{"compound": "hexagonal C(0001)/rhombohedral CuGaO2(01-12) stack", "method": "r²SCAN+rVV10", "shortest nearest-neighbor distance across the interface [Å]": 2.98, "interface dipole [eV]": -0.32}